- Ti3Mn3SnGe2 (P-62m, #189): r²SCAN energy above competing phases 42 meV/atom, states at Fermi level 0.31 per eV per atom
- YSi5 (P-1): r²SCAN energy above competing phases 53 meV/atom, states at Fermi level 0.15 per eV per atom